Calculated properties

[DFT (r2SCAN)] wurtzite ZnO with Mg on 33.3% of the cation sites, (0001) film at -2% biaxial strain, one quasi-random Zn32Mg16O48 cell (remark: not checked against measurements): longitudinal acoustic velocity along c (open circuit) = 7.30 km/s
[hybrid DFT (HSE06)] ZB GaAs, gallium vacancy, in its lowest form at each charge: lowest principal value of the elastic dipole tensor for q = -1, EF = E_VBM (positive = expansive) = -6.9 eV, P2 (principal elastic dipole components ordered P1 ≤ P2 ≤ P3, positive = expansive), q = -1, EF = E_VBM = -6.8 eV, most positive principal value of the elastic dipole tensor for charge state -1, Fermi level pinned at the VBM (positive for an expansive defect) = -2.1 eV
[DFT (PBEsol)] otherwise H-covered Ge(001)-2×1, with its top layer of Si, band of the antisymmetric stretch of H bonded to two Si (one mode per cell) at the reacting site after the step Cl* + H* → HCl(g) (with both atoms from the first of two neighbouring top atoms that aren't dimerised (SiH-Cl and SiH-H); each site atom also has an outer H), 2.6 nm² cell (remark: not checked against measurements; the product may have lower forms; rough, from few k-points): in-plane infrared intensity Ix + Iy per cell = 2800 km/mol
[B3LYP-D4/C-PCM with no outer waters] aqueous [NiCl4(H2O)2]²⁻, octahedral, triplet (remark: a species may have a lower form): r(O–H) for the most positive H = 0.973 angstrom, ZPVE = 137.3 kJ mol⁻¹, number of atoms coordinated to Ni = 6
[hybrid DFT (HSE06)] 4H-SiC in P6_3mc, #186, interstitial molybdenum atom, net spin 2 μB at charge +2 and 1 μB at charge +1 (remark: the spin is unsure; such values missed their lab check): energy released on relaxing charge state +2 from the equilibrium geometry of charge state +1 to its own = 0.29 eV, Huang–Rhys S of the final charge state +2 after a vertical transition at the geometry of charge state +1 = 3.8, effective phonon frequency ħΩ for charge state +2 in the +2/+1 configuration coordinate diagram = 65 meV, energy released on relaxing charge state +1 from the equilibrium geometry of charge state +2 to its own = 0.30 eV, Huang–Rhys S of the final charge state +1 after a vertical transition at the geometry of charge state +2 = 3.9, effective phonon frequency ħΩ for charge state +1 in the +2/+1 configuration coordinate diagram = 67 meV
[r²SCAN+rVV10] θ-TaN(0001), with a full layer of NH in the places of the next N, surface N atom (bonded to 3 Ta, and to Hf of the adsorbate; level with the adsorbate-free surface's top heavy atom) beside the adsorbed product of the step N-H* + HfCl4 → N-HfCl3* + HCl, coverage 1.12 per nm² (remark: an idealized termination; the product may have lower forms): shortest N–Ta bond length = 2.05 angstrom, distance from N to its farthest bonded Ta neighbor = 2.10 angstrom, N–Hf(ads) bond length = 2.08 angstrom
[hybrid DFT (HSE06)] polar orthorhombic (Pca21) Hf0.75Zr0.25O2, stress-free, one quasi-random Hf24Zr8O64 cell (remark: not checked against measurements): orientationally averaged ε∞ = 4.49
[PBE0-D3(BJ)] the gas-phase reaction TaBr5 + SiH4 → TaHBr4 + SiH3Br (remark: not checked against measurements): reaction enthalpy at 298 K = 32.1 kJ mol⁻¹, reaction entropy at a temperature of 298 K and a pressure of 1 bar = 29 J/(mol K)
[CCSD(T)//ωB97X-D3(BJ)] gas-phase dissociative electron attachment e⁻ + SnMe3(NH2) → SnMe3 + NH2⁻ (remark: not checked against measurements): thermochemical onset at 0 K = 2.63 eV
[LDA + Kubo-Greenwood on PBEsol geometries] cubic Mo3Si in Pm-3n, #223, randomly distributed Mo vacancies, 3.1 per 100 lattice sites, or 4% of the Mo sites, atoms at rest, averaged over directions (remark: not checked against measurements): ρ_res = 63.7 micro-ohm cm, ρ_res/c (c = defect concentration) = 20 μΩ cm per % of sites
[PBEsol ΔSCF on r²SCAN+rVV10 geometries] clean RuAl(110), Cl atom (bonded to Al, and to Ru of the surface) of intact adsorbed AlMe2Cl, coverage 1.00 per nm² (remark: its lab check passed, but had no case like this; at best metastable, as a reacted form is lower): Cl 2p3/2 core-level binding energy (CLBE, Fermi-level reference, aligned to one measured peak) = 198.80 eV
[r²SCAN + Boltzmann transport with a constant mean free path] orthorhombic BaIn in Cmcm, #63, r2SCAN structure, axes c < a < b (remark: this method missed its lab check; the mean Hall coefficient's sign depends on the scattering that is assumed; the bands' parts of the mean Hall coefficient nearly cancel, so unequal scattering could change even its sign): ordinary Hall coefficient for B ∥ a and ωcτ ≪ 1 at 295 K (RH < 0 for electrons) = 7.62 ×10⁻¹⁰ m³/C, ordinary RH (B ∥ b, B → 0, 295 K) = 4.63 ×10⁻¹⁰ m³/C, 295 K low-field ordinary Hall coefficient (B along c, electrons negative, holes positive) = -6.03 ×10⁻¹⁰ m³/C, orientation-averaged normal Hall coefficient at 295 K (low field, negative for n-type conduction) = 2.08 ×10⁻¹⁰ m³/C
[DFT (r2SCAN)] C in Fd-3m, Br migration by the interstitial mechanism, path: the lowest for long-range travel, charge +1 (remark: this method missed its lab check): migration energy Em at ΔV/V0 = -1.5% (hydrostatic) = 5.969 eV, migration energy Em at ΔV/V0 = +1.5% (hydrostatic) = 5.951 eV, activation energy for migration in the most favorable orientation, (001) biaxial strain of -2% = 6.129 eV, activation energy for migration in the most favorable orientation, (001) biaxial strain of +2% = 6.140 eV, migration energy at -1% strain under uniaxial stress along [110], most favorable orientation = 5.897 eV, migration energy at +1% strain under uniaxial stress along [110], most favorable orientation = 5.999 eV
[transition-state theory on optB88-vdW//r²SCAN+rVV10] amorphous MoO3 with 4.1 OH per nm² (a model of molybdenum's native oxide), reaction O-H* + hexyne → O-(hexyne·H)* (hexyne = 3-hexyne), 1.46 nm² cell, gas at 10 Pa (remark: r2SCAN+rVV10 missed its lab check on sticking probabilities; a structure isn't fully relaxed; one patch of a glass that a learned potential made; the product can fall back, so it assumes a further step that takes 1 s): log10(net TOF / s⁻¹) at 150 °C, without competing reactions = -0.9, log10(net TOF / s⁻¹) at 250 °C, without competing reactions = -0.9, log10(net TOF / s⁻¹) at 350 °C, without competing reactions = -0.9, log10(net TOF / s⁻¹) at 450 °C, without competing reactions = -2.3
[DFT (r2SCAN)] α-GaN, substitutional arsenic impurity at the nitrogen site neighboring the gallium self-interstitial, charge +1: Bader charge of one Ga atom 3.3 Å from the defect center = 1.62 e, Bader charge of one Ga atom 3.5 Å from the defect center = 1.47 e, Bader charge of one N atom 3.5 Å from the defect center = -1.62 e, average partial charge from Bader analysis of 2 gallium atoms 3.7 Å away from the defect center = 1.62 e, Bader charge of one N atom 3.9 Å from the defect center = -1.60 e, Bader charge of one N atom 4.1 Å from the defect center = -1.61 e
[scalar-relativistic PBE0] isolated system of one neutral chlorine atom and one neutral potassium atom, lowest electronic state found, relative to the separate atoms (remark: not checked against measurements): interaction potential at an internuclear distance of 0.15 Å = 11259.0 eV, interaction potential at an internuclear distance of 0.2 Å = 6465.0 eV, interaction potential at an internuclear distance of 0.25 Å = 4122.2 eV, interaction potential at an internuclear distance of 0.3 Å = 2840.3 eV, interaction potential at an internuclear distance of 0.35 Å = 1959.1 eV, interaction potential at an internuclear distance of 0.4 Å = 1389.5 eV